Calculated properties

1. a-In–Ga–Zn–O with cation ratio In:Ga:Zn = 5:1:3, O atom (bonded to 4 In at 2.12 to 2.41 Å), quenched, defect-free, sample ID 6: r²SCAN (remark: such values missed their lab check; a learned potential made the glass; the sign means little, as η is near 1) ¹⁷O C_Q -2.65 MHz, electric field gradient asymmetry parameter 0.96
2. a-In–Ga–Zn–O with cation ratio In:Ga:Zn = 1:3:6, Ga atom (bonded to 5 O at 1.85 to 2.05 Å), quenched, defect-free, sample ID 5: HSE06 on r²SCAN geometries (remark: such values missed their lab check; a learned potential made the glass) ⁷¹Ga quadrupole coupling C_Q (eQV_zz/h) -10.8 MHz
3. reaction Si2H6* → 2 SiH3* on Ni/Si-terminated NiSi(111) precovered with 1.9 acac per nm², 1.54 nm² cell, acac: acetylacetonate: r²SCAN+rVV10//rev-vdW-DF2 (remark: the same calculation in rev-vdW-DF2 missed its lab check on clean surfaces' barriers; the path may rise further; only an estimate, as no saddle converged) E_TS − E_IS, with the adsorbed reactant as initial state 0.39 eV, E_a,rev (from separately adsorbed products) 1.78 eV, transition-state energy referenced to the vapour-phase reactant -0.06 eV
4. reaction Ti(N(CH3)2)2Cl2* + H* → Ti(N(CH3)2)Cl2* + HN(CH3)2* on Si/Ti-terminated Ti5Si3(0001): RPBE//rev-vdW-DF2 (remark: this method puts whole depositions too far uphill; the program warned about an electronic state) Δ_rE for separately adsorbed species 0.27 eV
5. 4H-SiC(000-1) with each top C singly capped by H, 9.2 H per nm² of which are replaced by Cl, 0.98 nm² surface cell: r²SCAN+rVV10 (remark: a rebuilt layer, which a real surface needn't reach; on the hexagonally stacked one of this polytype's two terraces) mean QTAIM (Bader) atomic charge of added Cl bonded to 1 Si -0.77 e, mean bonded Cl-Si interatomic distance, added Cl attached to 1 Si 2.036 Å
6. wurtzite AlN (P63mc), Ca on Al's site next to Hf on Al's site, charge -1, spin 1/2, about C1 symmetry, nucleus: Ca with 4 N at 2.19 to 2.24 Å, part of the defect, 3.11 Å from the atom with the most spin: HSE ⁴³Ca nuclear quadrupole coupling constant 1.39 MHz, asymmetry parameter η 0.62, spin-up minus spin-down electron count in the atom's Voronoi cell 0.051 electrons, N_s↑ − N_s↓ in the atom's PAW sphere 0.001 electrons, p-projected spin magnetization within the atom's PAW sphere 0.001 electrons, N_d↑ − N_d↓ in the atom's PAW sphere 0.022 electrons
7. bare Co(0001), ordered monolayer of the thiol C12H10S (R-SH → RS* + ½ H2, R = biphenyl-4-yl), 4.76 molecules per nm², 2 per cell: r²SCAN+rVV10 on rev-vdW-DF2 geometries (remark: this kind of calculation missed its lab check; such changes were mostly too negative) ΔΦ -1.89 eV
8. Ge(111), with one H on each top Ge atom, etch step I(g) → I (on the site's own Ge), with none of the surface's bonds parted (the first reaction of I• near the Ge-Ge back bond of (*Ge)3GeI), 1.25 nm² cell: RPBE//r²SCAN+rVV10 (remark: r2SCAN+rVV10 missed its lab check on barriers; a barrierless path may exist; a lower path may exist; another bond may react more easily; its electronic state is in doubt; semilocal DFT tends to lower or remove radicals' barriers; the saddle may be that of another motion; without the halogen atom's spin-orbit coupling) transition-state energy relative to the separated reactants 0.15 eV
9. silicon (100) surface in the 2×1 reconstruction with one chlorine atom bonded to each dimer atom, surface Cl atom (bonded to Al of the adsorbate; 0.9 Å above the adsorbate-free surface's top heavy atom) beside reacted Al(NMe2)3 (turned into C6H18AlClN3 (with Cl from the slab, on Si)), adsorbed at an areal density of 0.85/nm²: HSE06 ΔSCF on r²SCAN+rVV10 geometries (remark: its lab check passed, but had no case like this; other products may be lower) Cl 2p3/2 core-level binding energy (CLBE, from the surface's pre-adsorption vacuum level, aligned to one measured peak) 203.50 eV
10. Ru (ruthenium) (Fm-3m), under [111] uniaxial compressive stress: RPBE σ_true (compression positive) at compressive strain ε = 0.8% 4.46 GPa, σ_true (compression positive) at compressive strain ε = 2% 11.6 GPa, σ_true (compression positive) at compressive strain ε = 4% 25.0 GPa
11. monoclinic hafnium oxide (P21/c), Mg_Hf–Ti_Hf center, energetically preferred configuration in each charge state: HSE (remark: the pair may not be bound; the supercell may bias an open shell's anisotropy; not checked against measurements) lowest of the three principal elastic dipole components, charge -3, Fermi level pinned to the VBM (positive = lattice dilation) -4.9 eV, middle eigenvalue of the elastic dipole tensor, charge state -3, E_F at the valence band maximum (positive for lattice expansion) -2.7 eV, largest principal value of the elastic dipole tensor in charge state -3 with the Fermi level at the VBM (positive for lattice expansion) 9.6 eV
12. F dopant at the O site of amorphous Ga-Zn-O with cation ratio Ga:Zn = 1:2, O site originally coordinated by four Zn atoms at 1.95, 1.97, 2.00 and 2.02 Å: DD-PBE0 (remark: a learned potential made the glass; not checked against measurements; one site in one model; includes a lasting rearrangement of the glass) Fermi level, counted upwards from the conduction band minimum, at which the ion takes two electrons and parts into a neutral O vacancy and a distant ion (charge +1) 0.40 eV